{"formula": "substitutional Ti at the W site in a freestanding 2H-WSe₂ monolayer under a compressive biaxial strain of 2%", "xc": "rev-vdW-DF2", "remark": "a lower bound, as the guest's own compounds aren't counted; not checked against measurements", "formation enthalpy of the neutral defect, ΔH_f(q = 0), W-rich, Ti chemical potential set by hcp Ti [eV]": -0.54, "formation enthalpy of the neutral defect, ΔH_f(q = 0), Se-rich, Ti chemical potential set by hcp Ti [eV]": -1.98}